DFT results

- am-InGaZnO₄, Zn atom (neighbours O at 1.98, 1.98, 2.02 and 2.05 Å; nearest metal Ga at 2.98 Å; 2.67 Å from the defect) at an O vacancy (charge +2; the missing O was bonded to 1 In, 1 Ga and 1 Zn; nearest metals Ga at 2.3 Å, In at 2.5 Å, Zn at 2.7 Å, Ga at 2.7 Å and Ga at 3.2 Å): LAK ΔSCF on r2SCAN geometries (remark: not checked against measurements; a learned potential made the glass; without the cell's charged background, about 0.2 eV higher per unit of positive charge) Zn 2p binding energy relative to the average for zinc in the defect-free film 0.62 eV